Computed values

AlLiSiO4 in I-4, temperature: 300
functional: PET-MAD, anharmonic (SCPH), static frequency at 300 K, on a structure that the potential relaxed and DFT didn't
static SCPH frequency of the lowest zone-center optical mode at 300 K using an MLIP: 227 1/cm

CdAg2CaCl6 in R-3, temperature: 300
functional: PET-OMAD, anharmonic (SCPH), static frequency at 300 K (on a structure that the potential relaxed and DFT didn't)
static SCPH frequency of the lowest zone-center optical mode at 300 K using an MLIP: 26 1/cm

ZrGe in Cmcm, temperature: 300
functional: PET-OMAD, anharmonic (SCPH), static frequency at 300 K, on a structure that the potential relaxed and DFT didn't
static SCPH frequency of the lowest zone-center optical mode at 300 K using an MLIP: 103 1/cm

AgLiBr2 in R-3m, temperature: 300
functional: PET-OMAD, anharmonic (SCPH), static frequency at 300 K (on a structure that the potential relaxed and DFT didn't)
static SCPH frequency of the lowest zone-center optical mode at 300 K using an MLIP: 48 1/cm